* free-standing (011) slab of polar orthorhombic (Pca21) ZrO₂ with 8 cation layers, polar axis along c, bare slab, optimized in-plane lattice constants, areas and face labels from the as-cut cell and its polarization: r²SCAN+rVV10 (remark: not checked against measurements; the film left that phase as it relaxed, and what it became depends on the search) CN_eff (cation layer 1 from the polarization's positive face) 5.9, CN_eff (cation layer 2 from the polarization's positive face) 6.7, CN_eff (cation layer 3 from the polarization's positive face) 6.6, CN_eff (cation layer 4 from the polarization's positive face) 6.6, CN_eff (cation layer 5 from the polarization's positive face) 6.6, CN_eff (cation layer 6 from the polarization's positive face) 6.6
* added fluorine atom in amorphous MoN, one structural model, energetically preferred site, distances to Mo: 2.12, 2.13, 2.30 Å: DFT-r2SCAN (remark: a most stable site has a host atom moved to another place, and a lower one may have been missed; a learned potential made the glass) Bader atomic charge q(F) -0.76 e, F partial volume (approx.) 5.6 Å^3, largest single-atom displacement in the host matrix (species: N) 2.17 Å
* Bi dissolved interstitially in low-k organosilicate glass (SiCOH) with two CH3 groups for every three Si, charge state 0, averaged over cells: HSE06 on r²SCAN geometries (remark: not checked against measurements; the glass is a bond-switching model) energy barrier to migrate 10 Å from the most stable site 1.29 eV
* Ga-Zn-O in the amorphous phase (Ga:Zn at. ratio 5:1), O atom (neighbours Ga at 1.83 Å (which has 4 O), Ga at 1.97 Å (5 O), Zn at 2.00 Å (3 O); 3.5 Å from the defect) at an O vacancy holding one H (charge 0; as H on metal; the missing O was bonded to 3 Ga; nearest metals Ga at 1.8 Å, Ga at 1.9 Å, Ga at 2.8 Å, Ga at 2.9 Å and Zn at 3.4 Å): DFT-r2SCAN (remark: not checked against measurements; a learned potential made the glass; the structure isn't a minimum in HSE06; this form is never the stable one in HSE06) isotropic ¹⁷O hyperfine constant a_iso -28.8 MHz, smallest-magnitude principal component of the oxygen-17 hyperfine interaction -23.1 MHz, ¹⁷O hyperfine principal value (intermediate in magnitude) -23.1 MHz, largest-magnitude ¹⁷O A-tensor principal component -40.2 MHz
* amorphous form of In₂O₃, O atom (bonded to 4 In at 2.07 to 2.31 Å), quenched structure 2, no defects: r²SCAN with semicore states (remark: such values missed their lab check; a learned potential made the glass) ¹⁷O quadrupolar coupling constant C_Q -2.83 MHz
* monoclinic HfO₂, Hf vacancy, charge +1, spin 1/2, about C1 symmetry, nucleus: Hf with 7 O at 2.02 to 2.24 Å, 4.22 Å from the atom with the most spin: DD-PBE0 on HSE06 geometries (remark: a lower, rearranged state exists; the state is in doubt; the isotropic part lacks core polarization) Hf-177 isotropic HFCC 32.6 MHz, ¹⁷⁷Hf anisotropic hyperfine parameter b (A∥ = a + 2b) 4.99 MHz
* gaseous Zr(NMe2)3, name: tris(dimethylamido)zirconium: B2GP-PLYP-D3(BJ)//ωB97X-D3(BJ) (remark: not checked against measurements) vertical ionisation energy (VIE) 5.17 eV, adiabatic IE 5.07 eV
* amorphous Ga-Zn oxide (Ga:Zn = 1:1), Ga atom (bonded to 4 O; 3.08 Å from the defect) at interstitial H (charge +1; as a hydroxyl; nearest metals Ga at 2.4 Å, Ga at 2.6 Å, Zn at 2.6 Å, Zn at 2.6 Å and Zn at 2.6 Å): HSE06 on r²SCAN geometries (remark: such values missed their lab check; a learned potential made the glass; includes a lasting rearrangement of the glass) ⁷¹Ga quadrupole coupling constant (C_Q) 10.4 MHz
* hydroxylated α-cristobalite SiO₂(101) (single silanols, 4.9 OH/nm²), C atom (in C3H7AlO; bonded to 3 H and C; one of 2 alike) of the adsorbed product of the step O-AlMe(OiPr)* + H → O-Al(OiPr)* + CH4 (earlier: AlMe2(OiPr) monomer binds at O-H and loses Me as CH4), coverage 0.61 × 10¹⁴ cm⁻²: HSE06 ΔSCF on r²SCAN+rVV10 geometries (remark: its lab check passed, but had no case like this; the product may have lower forms) C 1s core-level binding energy (CLBE, from the surface's pre-adsorption vacuum level, aligned to one measured peak) 289.95 eV
* gaseous AsH2(OEt): PBE0-D3(BJ) total dipole moment 1.27 D, HOMO eigenvalue -7.83 eV, calculated energy difference between the LUMO and the HOMO 7.28 eV, zero-point vibrational energy 225.6 kJ/mol, S°_298 326 J/(mol K), calculated harmonic wavenumber of the strongest IR absorption band 2116 cm⁻¹
* a-In–Ga–Zn–O with cation ratio In:Ga:Zn = 4:2:3, O atom (bonded to 2 In, 1 Ga and 1 Zn; to 2 In and 1 Zn without the defect; 3.06 Å from the defect) at an O vacancy holding two H (charge +2; as one H on metal and a hydroxyl; the missing O was bonded to 4 In; nearest metals In at 2.1 Å, In at 2.3 Å, In at 2.6 Å, In at 2.6 Å and In at 3.3 Å): HSE06 on r²SCAN geometries (remark: such values missed their lab check; a learned potential made the glass; the sign means little, as η is near 1) ¹⁷O quadrupolar coupling constant C_Q 2.25 MHz
* ScZn₁₂ (space group I4/mmm): optB88-vdW//rev-vdW-DF2 (remark: not checked against measurements) harmonic formation free energy at 200 °C -0.117 eV/atom, harmonic formation free energy at 300 °C -0.115 eV/atom, harmonic formation free energy at 400 °C -0.113 eV/atom
* Hf(NEt2)4 adsorbed on Ru(0001), with a quarter layer of O in hcp hollows (2×2), not dissociated, surface concentration 0.57E14 cm-2: rev-vdW-DF2 (remark: not checked against measurements) adsorption energy E_ads (negative = exothermic) -2.59 eV
* the reaction cyclo[CH(O)CHCHCHCHCH]* + O* → cyclo[CCHCH(O)CHCHCH]* + OH* on Mo(321): optB88-vdW//rev-vdW-DF2 (remark: not checked against measurements) reaction energy relative to isolated adsorbed species, without coadsorbate interactions 0.79 eV
* surface reaction AlHCl_ads → AlCl_ads + H_ads on NiAl(110), Al/Ni termination: r²SCAN+rVV10//rev-vdW-DF2 (remark: this method puts whole depositions too far uphill) reaction energy relative to isolated adsorbed species, without coadsorbate interactions -0.20 eV
* gaseous SiCl2I, name: dichloroiodosilyl radical: binary-encounter-Bethe (BEB) theory on Hartree-Fock orbitals with an ωB97M-V threshold (remark: not checked against measurements) maximum total electron ionization cross section σ_max 13.9 Å², electron energy E_max at peak ionization cross section 62 eV
* clean Co(0001) surface, reaction Ru(tmm)(CO)3 → Ru(tmm)(CO)2* + CO* (Ru(tmm)(CO)3 = tricarbonyl(trimethylenemethane)ruthenium) at a full inhibitor layer of 3-hexyne (bound by hexyne → C6H9* + ½ H2; 3.4 per nm²), slab cell with a surface area of 1.47 nm²: r²SCAN+rVV10 Ru–C distance between the reacting atoms in the transition state 2.77 Å, C–Co distance between the reacting atoms in the transition state 3.44 Å
* OH,H-co-terminated Si(100)-(2×1), one OH and one H per dimer, with same-side placement of every OH in the row, etch step (*Si)2(*SiH)Si(OH) + H2O(g) → (*Si)2Si(OH)2 + *SiH2 (H2O breaking the Si-Si dimer bond), A = 1.18 nm² per surface cell: ωB97M-V//r²SCAN+rVV10 with a CCSD(T) cluster correction (remark: r2SCAN+rVV10 missed its lab check on barriers) reaction barrier with respect to the adsorbed reactant 1.62 eV, energy of the TS referenced to the separated reactants 1.02 eV, transition-state energy relative to the final state, E_TS − E_FS 2.04 eV
* gas-phase reaction IrI3 → IrI2 + I: r²SCAN-D4//PBE0-D3(BJ) (remark: not checked against measurements; a ground state's spin is unsure; spin-orbit coupling is treated only roughly) bond dissociation energy at 298 K (as an enthalpy) 180.7 kJ/mol
* subsurface interstitial H under the Al(111) surface, 2.0 H atoms/nm², most stable site 2.15 to 4.3 Å deep: rev-vdW-DF2 vibrational wavenumber of H in the frozen host (lowest of its three modes) 860 cm⁻¹, median of the three hydrogen vibration frequencies in the rigid-lattice approximation 865 cm⁻¹, highest of the three H normal-mode frequencies in a rigid host 903 cm⁻¹
* gaseous CH3NCH2, 10 Pa partial pressure, N₂ buffer gas at 100 Pa: unimolecular rate theory on ωB97M(2)//PBE0-D3(BJ) (remark: the same calculation in ωB97M-V missed its lab check on main-group rates; faster routes may be missing) common logarithm of the upper bound to the total one-step unimolecular thermal decomposition rate in s⁻¹ at 100 °C -26.0, common logarithm of the upper bound to the total one-step unimolecular thermal decomposition rate in s⁻¹ at 200 °C -17.2, common logarithm of the upper bound to the total one-step unimolecular thermal decomposition rate in s⁻¹ at 300 °C -11.6, common logarithm of the upper bound to the total one-step unimolecular thermal decomposition rate in s⁻¹ at 400 °C -7.7, lower bound on the temperature at which the total one-step unimolecular decomposition rate reaches 0.01 s⁻¹ 645 °C
* amorphous Al2O3 with 7.2 OH per nm², reaction OctSH → C8H17S* + H* (by S-H scission; OctSH = 1-octanethiol), 2.22 nm² cell, gas at 10 Pa: transition-state theory on ωB97M-V//r²SCAN+rVV10 (remark: r2SCAN+rVV10 missed its lab check on sticking probabilities; one patch of a glass that a learned potential made; the slab has a lower form; with estimated vibrations) log10 of the forward rate constant from the adsorbed state (s⁻¹) at 250 °C 4.7
* isolated Sn atom on substrate-free single-layer h-BN with a 21.8° misorientation tilt boundary of pentagons and heptagons having homonuclear B-B bonds, where the adatom comes to rest after approaching the upper face: r²SCAN+rVV10 QTAIM charge of Sn 0.50 e, Hirshfeld moment on Sn 0.00 μ_B, net spin moment 0 μ_B, shortest Sn-N distance 2.45 Å, shortest Sn-B distance 2.55 Å
* non-crystalline InGaZnO₄ formed by cooling at 3 kelvin per picosecond, In atom (with a share of the trapped electrons; neighbours O at 2.10, 2.10, 2.14, 2.29 and 2.32 Å; nearest metal Ga at 2.99 Å; 2.0 Å from the defect) at an O vacancy (charge 0; the missing O was bonded to 3 In and 1 Zn; nearest metals In at 1.4 Å, In at 2.0 Å, In at 2.7 Å, Zn at 2.7 Å and Ga at 3.1 Å): DFT-r2SCAN (remark: not checked against measurements; a learned potential made the glass; it may ionize in a larger cell; with the core hole its sign may differ) initial-state In 1s core-level binding energy shift relative to the In average in the defect-free film -0.11 eV, change in the atom's initial-state In 1s binding energy on introducing the defect 0.39 eV